First-principles data

hybrid DFT (HSE06) predicts that a native copper interstitial (Cuᵢ) in Cu₂TiTe₃ (C2/m, no. 12) has a transition level ε(+/0) measured from the VBM of 0.03 eV, a transition level ε(+/0) measured down from the CBM of 0.37 eV, a transition level ε(0/−) measured from the VBM of 0.23 eV and a transition level ε(0/−) measured down from the CBM of 0.17 eV.
r2SCAN with HSE06 band edges gives potassium at an interstitial site (Kᵢ) in β-Ga₂O₃ (C2/m, no. 12) a transition level ε(+/0) measured from the VBM of 4.15 eV and a transition level ε(+/0) measured down from the CBM of 0.03 eV.
r2SCAN with HSE06 band edges predicts that titanium at the niobium position (TiNb) in orthorhombic SrBi₂Nb₂O₉ (remark: further charges may be stable) has a transition level ε(+/−) measured from the VBM of 0.97 eV and a transition level ε(+/−) measured down from the CBM of 2.66 eV.
r2SCAN with HSE06 band edges predicts that a titanium-on-hafnium antisite defect (TiHf) in ordered BaHf₀.₅Ti₀.₅O₃ (P4mm, no. 99) has a transition level ε(0/−) measured from the VBM of 3.65 eV and a transition level ε(0/−) measured down from the CBM of 0.41 eV.